DFT results

r2SCAN meta-GGA predicts that the recoil ejection of OH from the surface of low-cristobalite SiO₂(101) functionalized with 2.4 Me3SiO and 2.4 OH per square nanometre (kick along the outward normal to the group OH as a whole, which has 1 O-Si bond to the surface and whose O lies 4.38 Å below the highest atom, 1.63 nm² cell at 0 K) has a pre-kick O-Si surface-attachment bond length of 1.62 angstrom, a d_O–H (intragroup, before kick) of 0.96 angstrom, a total Bader charge of the group before recoil of -0.80 e, a Bader partial charge on the recoil oxygen atom before it is kicked of -1.48 e and a mean Bader charge on the bonded Si neighbors before the kick of 3.22 e.